DFT results

| compound | space group | system | theory | remark | result | experiment |
|---|---|---|---|---|---|---|
| Ga3NaSe5 | P21/c | - | r²SCAN+rVV10 | - | calculated Kane energy of the transition across the least direct gap 0.00 eV | - |
| Hg5Se4S | R3m | - | r²SCAN+rVV10 | - | transmittance of daylight through a film 10 nm thick 47 %; plasmonic quality −ε1/ε2 at 633 nm 0.00; reflectance at 633 nm 30 %; contrast of the reflectance between polarisations at 633 nm 0 points; redness a* less yellowness b* -5.0 | - |
| AlHgCsSe3(021) surface | P21/c | - | DFT-r2SCAN | - | surface energy 0.08 J/m2 | - |
| Cd5Nb3Ti2 | Amm2 | - | DFT-r2SCAN | - | largest atomic moment 0.66 μB; magnetisation 0.00 T; size of the spin polarisation at Fermi level 0.00 %; lead of parallel spins over the best other order -12 meV per magnetic atom | - |
| Mg2FeAl3O8 | Imm2 | - | r²SCAN+U | - | bulk modulus 203 GPa | - |
| Ga8Sn3Te17 | P4 | - | DFT-HSE06 | - | calculated band gap 1.47 eV | - |
| HgMgBaSb2 | P3m1 | - | HSE06+D3 | without spin-orbit coupling | calculated band gap 0.15 eV | - |
| V2Si3O9 | P321 | - | r²SCAN+U | - | density 2.93 g/cm³; energy above competing phases 31 meV/atom | - |
| calciborite (CaB2O4) | Pccn | - | DFT-r2SCAN | - | shear modulus 59 GPa; Young's modulus 151 GPa | - |
| LiNaKAs | P63mc | - | DFT-HSE06 | - | lattice thermal conductivity in its best direction at 300 K by the Boltzmann equation in HSE06 2.00 W/(m K) | - |
| NiLaP(10-12) surface | P63/mmc | spin polarization neglected | DFT-r2SCAN | - | work function 3.10 eV | - |
| VMg4O5 | R-3m | temperature: 300 | r²SCAN+U | without scattering by spins | lattice thermal conductivity in its best direction at 300 K by the Boltzmann equation in r2SCAN+U 31.75 W/(m K); mean lattice thermal conductivity with one isotope of each element at 300 K by the Boltzmann equation in r2SCAN+U 30.07 W/(m K); lattice thermal conductivity along a at 300 K by the Boltzmann equation in r2SCAN+U 31.75 W/(m K); lattice thermal conductivity along b at 300 K by the Boltzmann equation in r2SCAN+U 31.75 W/(m K); lattice thermal conductivity along c at 300 K by the Boltzmann equation in r2SCAN+U 19.05 W/(m K) | - |
| Al2SrC2 | P-3m1 | - | G0W0 from r²SCAN (with r²SCAN's spin-orbit coupling added) | - | calculated least direct gap by G0W0 with spin-orbit coupling 2.26 eV; calculated excess of the least direct gap over the band gap by G0W0 with spin-orbit coupling 1.00 eV | - |
| CdS | R3m | temperature: 300 | DFT-r2SCAN | - | lattice thermal conductivity in its best direction at 300 K by the Boltzmann equation in r2SCAN 10.52 W/(m K); mean lattice thermal conductivity with one isotope of each element at 300 K by the Boltzmann equation in r2SCAN 10.88 W/(m K); share of the heat-carrying phonons' scattering that is by four-phonon collisions at 300 K by the Boltzmann equation in r2SCAN 34.1 %; free path beyond which half of the heat is carried at 300 K by the Boltzmann equation in r2SCAN 129.6 nm; lattice thermal conductivity along a at 300 K by the Boltzmann equation in r2SCAN 10.52 W/(m K); lattice thermal conductivity along b at 300 K by the Boltzmann equation in r2SCAN 10.52 W/(m K) | CdS (greenockite, P63mc): thermal conductivity 14 W/(m K) (in the basal plane) |
| SnTh3O8(121) surface | Pca21 | - | DFT-r2SCAN | - | surface energy 1.23 J/m2 | - |
| MgAg2GeO4 | I-4 | - | DFT-r2SCAN | - | shear modulus 12 GPa; Young's modulus 35 GPa | - |
| InScSb2B3N3Te6 | P3 | - | DFT-HSE06 | - | calculated band gap 0.75 eV | - |
| Zn3Mn(21-30) surface | P63/mmc | - | DFT-r2SCAN | - | surface energy 1.17 J/m2 | - |
| CoFe3Pa2 | Pmna | - | r²SCAN, from the optical spectrum | - | plasma energy of the free electrons 2.17 eV | - |
| LiAgAl2Te4 | I-4 | - | at 0 K, r²SCAN | - | largest clamped Pockels coefficient r 3.69 pm/V; largest clamped n³r over the permittivity along the field 7.20 pm/V; clamped n³r in the best direction 61.2 pm/V | - |
| ReTa3(011) surface | Immm | - | DFT-r2SCAN | - | surface energy 3.23 J/m2 | - |
| ZnWN2 | P3m1 | - | DFT-HSE06 | - | calculated band gap 0.44 eV | - |
| LiMg2AlS4 | I-4 | temperature: 300 | DFT-r2SCAN | - | lattice thermal conductivity along c at 300 K by the Boltzmann equation in r2SCAN 16.12 W/(m K) | - |
| ZnGeN2 | I-42d | temperature: 300 | Boltzmann equation in PET-MAD, on a structure that the potential relaxed and DFT didn't | - | share of the lattice thermal conductivity that is tunnelling between modes at 300 K by the Boltzmann equation in a learned potential 0.56 %; share of the heat-carrying phonons' scattering that is by four-phonon collisions at 300 K by the Boltzmann equation in a learned potential 3.2 %; free path beyond which half of the heat is carried at 300 K by the Boltzmann equation in a learned potential 303.6 nm; lattice thermal conductivity along a at 300 K by the Boltzmann equation in a learned potential 62.64 W/(m K); lattice thermal conductivity along b at 300 K by the Boltzmann equation in a learned potential 62.64 W/(m K); lattice thermal conductivity along c at 300 K by the Boltzmann equation in a learned potential 67.49 W/(m K) | - |
| low-BaSi2O5 | - | - | r²SCAN+rVV10 | - | bulk modulus 60 GPa | - |
| chalcopyrite CaGeN2(101) surface | - | - | DFT-r2SCAN | - | surface energy 1.60 J/m2 | - |
| Sc4AsSe3 | R-3m | - | DFT-r2SCAN | - | bulk modulus 87 GPa | - |
| TiGe2O6 | P42/mnm | temperature: 300, grain: 20 | DFT-r2SCAN | - | lattice thermal conductivity along c at 300 K by the Boltzmann equation in r2SCAN 20.36 W/(m K) | - |
| In2Se3 | R3m | temperature: 600, bands: hse06, carriers: holes, doping: 19 | AMSET without the carriers' screening of phonons (r²SCAN's bands fitted to HSE06's, with spin-orbit coupling) | - | mobility of holes at 600 K by AMSET 5 cm²/(V s); mobility of holes at 600 K by AMSET along the second-best axis 7 cm²/(V s); share of polar phonons in the pure crystal's scattering of holes at 600 K 81 %; rate at which polar phonons scatter holes in the pure crystal at 600 K 253.6 per ps; mobility with 10¹⁹ holes per cm³ at 600 K by AMSET 4 cm²/(V s); conductivity with 10¹⁹ holes per cm³ at 600 K by AMSET 7 S/cm | - |
| Sr3Mg2CdZn3Sb6 | Cm | - | DFT-r2SCAN | - | shear modulus 26 GPa; Young's modulus 64 GPa | - |
| Y2Zr3N6 | C2/m | - | DFT-r2SCAN | - | volume 14.1 Å³/atom | - |
| NdCa4O5 | I4/m | - | r²SCAN, from the optical spectrum | - | plasma energy of the free electrons 3.57 eV | - |